DFT results

Compound & Space group & Theory & Remark & Result \\
\hline
Hg$_{4}$SeTe$_{3}$ & Pm, #6 & PBEsol & - & arithmetic mean of the Voigt and Reuss shear moduli 13.24 GPa; Young's modulus (Voigt–Reuss–Hill average) 36.04 GPa; Poisson's ratio ν$_{H}$ in the Hill approximation 0.361; v$_{L}$ (polycrystal) 2.770 km/s; shear sound speed (polycrystalline) 1.292 km/s; Debye temperature from elastic constants 134.9 K \\
CdGa$_{2}$Se$_{2}$ & R-3m, #166 & PET-OMat-S (machine-learned potential) & - & arithmetic mean of the Voigt and Reuss shear moduli 7.59 GPa; Young's modulus (Voigt–Reuss–Hill average) 19.15 GPa; Poisson's ratio ν$_{H}$ in the Hill approximation 0.261 \\
Nb2HgCl6 & C2/m & HSE06+D3(BJ) & - & arithmetic mean of the Voigt and Reuss shear moduli 11.91 GPa; Young's modulus (Voigt–Reuss–Hill average) 30.78 GPa; Poisson's ratio ν$_{H}$ in the Hill approximation 0.291 \\
Ta$_{2}$VC$_{3}$ & P-3m1, #164 & PET-OMAD-S (machine-learned potential) & - & arithmetic mean of the Voigt and Reuss shear moduli 172.6 GPa; Young's modulus (Voigt–Reuss–Hill average) 435.0 GPa; elastic stiffness c11 522.9 GPa; elastic stiffness c12 173.7 GPa; elastic stiffness c13 216.9 GPa; elastic stiffness c33 457.6 GPa \\
TaNb$_{7}$ & P4/mmm, #123 & GFN1-xTB (tight binding) & - & arithmetic mean of the Voigt and Reuss shear moduli 42.12 GPa; Young's modulus (Voigt–Reuss–Hill average) 112.3 GPa; elastic stiffness c11 173.3 GPa; elastic stiffness c12 74.47 GPa; elastic stiffness c13 88.80 GPa; elastic stiffness c33 155.6 GPa \\
Cd$_{2}$HgZnTe$_{4}$ & Amm2, #38 & Stillinger-Weber (force field) & - & arithmetic mean of the Voigt and Reuss shear moduli 18.91 GPa; Young's modulus (Voigt–Reuss–Hill average) 49.81 GPa; Poisson's ratio ν$_{H}$ in the Hill approximation 0.317; v$_{L}$ (polycrystal) 3.320 km/s; shear sound speed (polycrystalline) 1.718 km/s; Debye temperature from elastic constants 179.5 K \\
SrZn$_{2}$N$_{2}$ & P-3m1, #164 & PBEsol & - & arithmetic mean of the Voigt and Reuss shear moduli 82.69 GPa; Young's modulus (Voigt–Reuss–Hill average) 202.4 GPa; elastic stiffness c11 226.0 GPa; elastic stiffness c12 57.03 GPa; elastic stiffness c13 75.53 GPa \\
Ga$_{2}$Al$_{4}$N$_{3}$P$_{3}$ & Cm, #8 & PET-MAD-S 1.6 (machine-learned potential) & - & arithmetic mean of the Voigt and Reuss shear moduli 70.68 GPa; Young's modulus (Voigt–Reuss–Hill average) 178.4 GPa; Poisson's ratio ν$_{H}$ in the Hill approximation 0.262; estimated Vickers hardness (empirical correlation) 10.67 GPa; v$_{L}$ (polycrystal) 7.889 km/s; shear sound speed (polycrystalline) 4.482 km/s \\
Pb$_{2}$SiO$_{4}$ & I4/mmm, #139 & MACE-MPA-0 (machine-learned potential) & doubtful: the cell is unstable against strain in DFT & arithmetic mean of the Voigt and Reuss shear moduli 25.75 GPa; Young's modulus (Voigt–Reuss–Hill average) 69.62 GPa; elastic stiffness c11 143.2 GPa; elastic stiffness c12 78.45 GPa; elastic stiffness c13 49.07 GPa; elastic stiffness c33 93.75 GPa \\
Ag3Pd5Ni2 & Pm & EAM (force field) & - & arithmetic mean of the Voigt and Reuss shear moduli 42.00 GPa; Young's modulus (Voigt–Reuss–Hill average) 115.7 GPa; Γ-point frequency of the computational cell's topmost phonon branch 228.4 cm-1; enthalpy of mixing ΔH$_{mix}$ from the R-3m end members Pd$_{4}$Ni and Ag$_{4}$Ni 49.02 meV atom⁻¹; Poisson's ratio ν$_{H}$ in the Hill approximation 0.377; v$_{L}$ (polycrystal) 4.417 km/s \\
NaAsS$_{2}$ & Pm, #6 & PET-OMat-S (machine-learned potential) & - & arithmetic mean of the Voigt and Reuss shear moduli 11.38 GPa; Young's modulus (Voigt–Reuss–Hill average) 29.17 GPa; Poisson's ratio ν$_{H}$ in the Hill approximation 0.281; v$_{L}$ (polycrystal) 3.614 km/s; shear sound speed (polycrystalline) 1.994 km/s; Debye temperature from elastic constants 230.9 K \\
NaBeN & Cmce, #64 & PBEsol & - & arithmetic mean of the Voigt and Reuss shear moduli 38.04 GPa; Young's modulus (Voigt–Reuss–Hill average) 98.10 GPa; Poisson's ratio ν$_{H}$ in the Hill approximation 0.290; v$_{L}$ (polycrystal) 7.407 km/s; shear sound speed (polycrystalline) 4.030 km/s \\
TaPt$_{6}$Al & P4/mmm, #123 & PET-OMat-S (machine-learned potential) & - & arithmetic mean of the Voigt and Reuss shear moduli 91.57 GPa; Young's modulus (Voigt–Reuss–Hill average) 243.1 GPa; elastic stiffness c11 330.5 GPa; elastic stiffness c12 187.2 GPa; elastic stiffness c13 190.6 GPa; elastic stiffness c33 317.8 GPa \\
LiGeP & R3m, #160 & PBEsol & - & arithmetic mean of the Voigt and Reuss shear moduli 26.47 GPa; Young's modulus (Voigt–Reuss–Hill average) 66.02 GPa; elastic stiffness c11 125.1 GPa; elastic stiffness c12 24.36 GPa; elastic stiffness c13 20.08 GPa \\
Ta8AlGaGe2 & P422 & PET-OMat-S (machine-learned potential) & - & arithmetic mean of the Voigt and Reuss shear moduli 92.83 GPa; Young's modulus (Voigt–Reuss–Hill average) 239.4 GPa; Γ-point frequency of the computational cell's topmost phonon branch 397.9 cm-1; enthalpy of mixing ΔH$_{mix}$ from the I422 end members Ta$_{4}$AlGe and Ta$_{4}$GaGe 0.078 meV atom⁻¹; Poisson's ratio ν$_{H}$ in the Hill approximation 0.290; v$_{L}$ (polycrystal) 4.786 km/s \\
Sc$_{2}$GaP & R-3m, #166 & PET-MAD-S 1.6 (machine-learned potential) & - & arithmetic mean of the Voigt and Reuss shear moduli 38.40 GPa; Young's modulus (Voigt–Reuss–Hill average) 96.84 GPa; elastic stiffness c11 122.6 GPa; elastic stiffness c12 30.81 GPa; elastic stiffness c13 49.42 GPa; elastic stiffness c33 103.2 GPa \\
TiZrSn2Bi2 & P4mm & PET-MAD-S 1.6 (machine-learned potential) & - & arithmetic mean of the Voigt and Reuss shear moduli 44.81 GPa; Young's modulus (Voigt–Reuss–Hill average) 114.0 GPa; elastic stiffness c11 133.9 GPa; elastic stiffness c12 75.51 GPa; elastic stiffness c13 45.27 GPa; elastic stiffness c33 149.9 GPa \\
Cs$_{4}$AuCl$_{3}$ & Pm-3m, #221 & MACE-MPA-0 (machine-learned potential) & - & arithmetic mean of the Voigt and Reuss shear moduli 5.06 GPa; Young's modulus (Voigt–Reuss–Hill average) 13.29 GPa; elastic stiffness c11 23.45 GPa; elastic stiffness c12 6.06 GPa; elastic stiffness c44 3.46 GPa; Γ-point frequency of the computational cell's topmost phonon branch 107.0 cm-1 \\
SrCaSn$_{3}$O$_{8}$ & Cm, #8 & PBEsol & - & arithmetic mean of the Voigt and Reuss shear moduli 45.85 GPa; Young's modulus (Voigt–Reuss–Hill average) 121.0 GPa; Γ-point frequency of the computational cell's topmost phonon branch 603.4 cm-1; enthalpy of mixing ΔH$_{mix}$ from the C2/m end members Ca$_{2}$Sn$_{3}$O$_{8}$ and Sr$_{2}$Sn$_{3}$O$_{8}$ 4.867 meV atom⁻¹; Poisson's ratio ν$_{H}$ in the Hill approximation 0.319; v$_{L}$ (polycrystal) 5.628 km/s \\
VMo$_{4}$ & R-3m, #166 & PET-OMat-S (machine-learned potential) & - & arithmetic mean of the Voigt and Reuss shear moduli 100.1 GPa; Young's modulus (Voigt–Reuss–Hill average) 263.5 GPa; elastic stiffness c11 365.9 GPa; elastic stiffness c12 167.4 GPa; elastic stiffness c13 183.8 GPa; elastic stiffness c33 347.8 GPa \\
Rb$_{4}$KH$_{5}$ & R-3m, #166 & PBEsol & - & arithmetic mean of the Voigt and Reuss shear moduli 9.36 GPa; Young's modulus (Voigt–Reuss–Hill average) 22.57 GPa; elastic stiffness c11 24.53 GPa; elastic stiffness c12 6.30 GPa; elastic stiffness c13 7.40 GPa \\
BaGaAs & P3m1, #156 & PET-OMAD-S (machine-learned potential) & - & arithmetic mean of the Voigt and Reuss shear moduli 19.66 GPa; Young's modulus (Voigt–Reuss–Hill average) 51.17 GPa; elastic stiffness c11 68.76 GPa; elastic stiffness c12 26.43 GPa; elastic stiffness c13 35.45 GPa; elastic stiffness c33 54.99 GPa \\
TaTi$_{5}$C$_{3}$N$_{3}$ & P4mm, #99 & PET-MAD-S 1.6 (machine-learned potential) & - & arithmetic mean of the Voigt and Reuss shear moduli 173.9 GPa; Young's modulus (Voigt–Reuss–Hill average) 426.6 GPa; elastic stiffness c11 474.7 GPa; elastic stiffness c12 193.0 GPa; elastic stiffness c13 110.7 GPa; elastic stiffness c33 557.9 GPa \\
Na$_{2}$YScS$_{4}$ & P-3m1, #164 & PET-OMat-S (machine-learned potential) & - & arithmetic mean of the Voigt and Reuss shear moduli 24.77 GPa; Young's modulus (Voigt–Reuss–Hill average) 63.37 GPa; elastic stiffness c11 103.7 GPa; elastic stiffness c12 29.11 GPa; elastic stiffness c13 21.54 GPa; elastic stiffness c33 82.51 GPa \\